Calculated properties

crystal, space group, theory, formation energy with respect to competing phases [meV per atom]
Ga2HgSi6Se2, R-3m, r2SCAN+rVV10, 29